With Boltzmann equation in PET-MAD, on a structure that the potential relaxed and DFT didn't, we obtain for Al2SiO5 in R32 (temperature: 300) an off-diagonal share of the lattice thermal conductivity at 300 K in an MLIP-based BTE calculation of 2.21 %, a fraction of the scattering of heat-carrying phonons arising from four-phonon (4ph) processes at 300 K in a Boltzmann transport calculation with a machine learning interatomic potential (MLIP) of 2.1 %, a Λ at κ_cum/κ_L = 0.5 (MLP-based phonon BTE, 300 K) of 61.5 nm, an a-axis lattice thermal conductivity at 300 K (BTE, machine-learned potential) of 21.32 W m⁻¹ K⁻¹, a κ_ph,b (300 K, MLIP + BTE) of 21.32 W m⁻¹ K⁻¹ and a κ_ph ∥ c (300 K, BTE, ML potential) of 20.59 W m⁻¹ K⁻¹. In the lab, Al2SiO5 (sillimanite, Pnma) shows a thermal conductivity of 9.1 W/(m K) (dense, approximate) and a thermal conductivity of 9.1 W/(m K) (293 K).
Calculations on Cs2 Ge2 Te5 in P2₁3 (temperature: 300) with Boltzmann equation in PET-MAD, on a structure that the potential relaxed and DFT didn't yield an off-diagonal share of the lattice thermal conductivity at 300 K in an MLIP-based BTE calculation of 69.57 %, a fraction of the scattering of heat-carrying phonons arising from four-phonon (4ph) processes at 300 K in a Boltzmann transport calculation with a machine learning interatomic potential (MLIP) of 11.1 %, a Λ at κ_cum/κ_L = 0.5 (MLP-based phonon BTE, 300 K) of 10.2 nm, an a-axis lattice thermal conductivity at 300 K (BTE, machine-learned potential) of 0.16 W m⁻¹ K⁻¹, a κ_ph,b (300 K, MLIP + BTE) of 0.16 W m⁻¹ K⁻¹ and a κ_ph ∥ c (300 K, BTE, ML potential) of 0.16 W m⁻¹ K⁻¹.
With Boltzmann equation in PET-OMat, on a structure that the potential relaxed and DFT didn't, we obtain for Cr2 Ni1 O7 in P2₁/c (temperature: 300) an off-diagonal share of the lattice thermal conductivity at 300 K in an MLIP-based BTE calculation of 40.03 %, a fraction of the scattering of heat-carrying phonons arising from four-phonon (4ph) processes at 300 K in a Boltzmann transport calculation with a machine learning interatomic potential (MLIP) of 31.0 %, a Λ at κ_cum/κ_L = 0.5 (MLP-based phonon BTE, 300 K) of 5.1 nm, an a-axis lattice thermal conductivity at 300 K (BTE, machine-learned potential) of 1.34 W m⁻¹ K⁻¹, a κ_ph,b (300 K, MLIP + BTE) of 1.03 W m⁻¹ K⁻¹ and a κ_ph ∥ c (300 K, BTE, ML potential) of 1.05 W m⁻¹ K⁻¹.
Calculations on Ga1 O4 Sb1 in Cmmm (temperature: 300) with Boltzmann equation in PET-MAD, on a structure that the potential relaxed and DFT didn't yield an off-diagonal share of the lattice thermal conductivity at 300 K in an MLIP-based BTE calculation of 0.73 %, a fraction of the scattering of heat-carrying phonons arising from four-phonon (4ph) processes at 300 K in a Boltzmann transport calculation with a machine learning interatomic potential (MLIP) of 4.6 %, a Λ at κ_cum/κ_L = 0.5 (MLP-based phonon BTE, 300 K) of 53.8 nm, an a-axis lattice thermal conductivity at 300 K (BTE, machine-learned potential) of 17.96 W m⁻¹ K⁻¹, a κ_ph,b (300 K, MLIP + BTE) of 31.05 W m⁻¹ K⁻¹ and a κ_ph ∥ c (300 K, BTE, ML potential) of 42.31 W m⁻¹ K⁻¹.
With Boltzmann equation in PET-MAD, on a structure that the potential relaxed and DFT didn't, we obtain for Al4 Ba4 Na1 O15 Y3 in P6₃mc (temperature: 300) an off-diagonal share of the lattice thermal conductivity at 300 K in an MLIP-based BTE calculation of 27.35 %, a fraction of the scattering of heat-carrying phonons arising from four-phonon (4ph) processes at 300 K in a Boltzmann transport calculation with a machine learning interatomic potential (MLIP) of 4.3 %, a Λ at κ_cum/κ_L = 0.5 (MLP-based phonon BTE, 300 K) of 24.9 nm, an a-axis lattice thermal conductivity at 300 K (BTE, machine-learned potential) of 1.79 W m⁻¹ K⁻¹, a κ_ph,b (300 K, MLIP + BTE) of 1.79 W m⁻¹ K⁻¹ and a κ_ph ∥ c (300 K, BTE, ML potential) of 2.37 W m⁻¹ K⁻¹.
Calculations on Al2 O4 Zn1 in Fd3̄m (temperature: 300) with Boltzmann equation in PET-MAD, on a structure that the potential relaxed and DFT didn't yield an off-diagonal share of the lattice thermal conductivity at 300 K in an MLIP-based BTE calculation of 3.44 %, a fraction of the scattering of heat-carrying phonons arising from four-phonon (4ph) processes at 300 K in a Boltzmann transport calculation with a machine learning interatomic potential (MLIP) of 2.6 %, a Λ at κ_cum/κ_L = 0.5 (MLP-based phonon BTE, 300 K) of 83.1 nm, an a-axis lattice thermal conductivity at 300 K (BTE, machine-learned potential) of 25.77 W m⁻¹ K⁻¹, a κ_ph,b (300 K, MLIP + BTE) of 25.77 W m⁻¹ K⁻¹ and a κ_ph ∥ c (300 K, BTE, ML potential) of 25.77 W m⁻¹ K⁻¹. Measurements on it find a thermal conductivity of 27.3 W/(m K) (ceramic, 97.0% dense, xenon flash).
Calculations on Mo1 O4 Zn1 in P1̄ (temperature: 300) with Boltzmann equation in PET-MAD, on a structure that the potential relaxed and DFT didn't yield an off-diagonal share of the lattice thermal conductivity at 300 K in an MLIP-based BTE calculation of 49.02 %, a fraction of the scattering of heat-carrying phonons arising from four-phonon (4ph) processes at 300 K in a Boltzmann transport calculation with a machine learning interatomic potential (MLIP) of 24.4 %, a Λ at κ_cum/κ_L = 0.5 (MLP-based phonon BTE, 300 K) of 6.6 nm, an a-axis lattice thermal conductivity at 300 K (BTE, machine-learned potential) of 1.17 W m⁻¹ K⁻¹, a κ_ph,b (300 K, MLIP + BTE) of 1.11 W m⁻¹ K⁻¹ and a κ_ph ∥ c (300 K, BTE, ML potential) of 0.88 W m⁻¹ K⁻¹.
With Boltzmann equation in PET-MAD, on a structure that the potential relaxed and DFT didn't, we obtain for As3 Cs5 Ge1 in Pnma (temperature: 300) an off-diagonal share of the lattice thermal conductivity at 300 K in an MLIP-based BTE calculation of 42.46 %, a fraction of the scattering of heat-carrying phonons arising from four-phonon (4ph) processes at 300 K in a Boltzmann transport calculation with a machine learning interatomic potential (MLIP) of 10.4 %, a Λ at κ_cum/κ_L = 0.5 (MLP-based phonon BTE, 300 K) of 7.5 nm, an a-axis lattice thermal conductivity at 300 K (BTE, machine-learned potential) of 0.23 W m⁻¹ K⁻¹, a κ_ph,b (300 K, MLIP + BTE) of 0.35 W m⁻¹ K⁻¹ and a κ_ph ∥ c (300 K, BTE, ML potential) of 0.23 W m⁻¹ K⁻¹.
With Boltzmann equation in PET-MAD, on a structure that the potential relaxed and DFT didn't, we obtain for TiNiSn in F-43m (temperature: 300) an off-diagonal share of the lattice thermal conductivity at 300 K in an MLIP-based BTE calculation of 0.53 %, a fraction of the scattering of heat-carrying phonons arising from four-phonon (4ph) processes at 300 K in a Boltzmann transport calculation with a machine learning interatomic potential (MLIP) of 6.4 %, a Λ at κ_cum/κ_L = 0.5 (MLP-based phonon BTE, 300 K) of 79.0 nm, an a-axis lattice thermal conductivity at 300 K (BTE, machine-learned potential) of 16.08 W m⁻¹ K⁻¹, a κ_ph,b (300 K, MLIP + BTE) of 16.08 W m⁻¹ K⁻¹ and a κ_ph ∥ c (300 K, BTE, ML potential) of 16.08 W m⁻¹ K⁻¹. Measurements on it find a thermal conductivity of 9 W/(m K) (half-Heusler, polycrystal, 298 K, approximate, total) and a thermal conductivity of 7 W/(m K) (half-Heusler, 298 K, as cast, total).
With Boltzmann equation in PET-MAD, on a structure that the potential relaxed and DFT didn't, we obtain for LiScMg2Sn2 in P-4m2 (temperature: 300, grain: 50) an off-diagonal share of the lattice thermal conductivity at 300 K in an MLIP-based BTE calculation of 1.30 %, a fraction of the scattering of heat-carrying phonons arising from four-phonon (4ph) processes at 300 K in a Boltzmann transport calculation with a machine learning interatomic potential (MLIP) of 5.9 %, a Λ at κ_cum/κ_L = 0.5 (MLP-based phonon BTE, 300 K) of 93.2 nm, an a-axis lattice thermal conductivity at 300 K (BTE, machine-learned potential) of 6.28 W m⁻¹ K⁻¹, a κ_ph,b (300 K, MLIP + BTE) of 6.28 W m⁻¹ K⁻¹ and a κ_ph ∥ c (300 K, BTE, ML potential) of 6.08 W m⁻¹ K⁻¹.
With Boltzmann equation in PET-MAD, on a structure that the potential relaxed and DFT didn't, we obtain for As2 Mg2 Zn1 in I4₁/acd (temperature: 300) an off-diagonal share of the lattice thermal conductivity at 300 K in an MLIP-based BTE calculation of 34.82 %, a fraction of the scattering of heat-carrying phonons arising from four-phonon (4ph) processes at 300 K in a Boltzmann transport calculation with a machine learning interatomic potential (MLIP) of 10.6 %, a Λ at κ_cum/κ_L = 0.5 (MLP-based phonon BTE, 300 K) of 34.9 nm, an a-axis lattice thermal conductivity at 300 K (BTE, machine-learned potential) of 1.11 W m⁻¹ K⁻¹, a κ_ph,b (300 K, MLIP + BTE) of 1.11 W m⁻¹ K⁻¹ and a κ_ph ∥ c (300 K, BTE, ML potential) of 0.71 W m⁻¹ K⁻¹.
With Boltzmann equation in PET-MAD, on a structure that the potential relaxed and DFT didn't, we obtain for Cs1 O6 Sc2 Ta1 in R3̄ (temperature: 300) an off-diagonal share of the lattice thermal conductivity at 300 K in an MLIP-based BTE calculation of 8.00 %, a fraction of the scattering of heat-carrying phonons arising from four-phonon (4ph) processes at 300 K in a Boltzmann transport calculation with a machine learning interatomic potential (MLIP) of 6.0 %, a Λ at κ_cum/κ_L = 0.5 (MLP-based phonon BTE, 300 K) of 19.1 nm, an a-axis lattice thermal conductivity at 300 K (BTE, machine-learned potential) of 4.98 W m⁻¹ K⁻¹, a κ_ph,b (300 K, MLIP + BTE) of 4.98 W m⁻¹ K⁻¹ and a κ_ph ∥ c (300 K, BTE, ML potential) of 0.96 W m⁻¹ K⁻¹.